{"compound": "Rh deposition on an Rh(111) substrate by thermal ALD with sequential exposures to RhH(CO)4 and then CH3CH(CH3)OH", "system": "doses: 10 Pa for 2 s then 100 Pa for 10 s, with 5 s purges", "method": "a mean-field microkinetic model on RPBE//rev-vdW-DF2 (worse than guessing on published processes)", "remark": "this model missed its lab check; the model has no sink for the precursor's carbon, so any that stays limits growth; unlimited, CVD-like growth from an endless supply of gas", "net Rh growth per cycle (300 °C) [atoms/nm²]": 150000, "net Rh growth per cycle (400 °C) [atoms/nm²]": 140000}